DFT results

[HSE06 on r2SCAN+rVV10 geometries] monolayer ZrS2 on monolayer H-MoTe2 in antiparallel AbA BaC stacking, stacking sequence read from the bottom up, capital letters denote anions, lattice-matched by strain (remark: not checked against measurements): theoretical band gap = 0.15 eV